Calculations on KTiF5 (C2/c) with DFT (r2SCAN) yield an atomic volume of 17.7 Å³ per atom.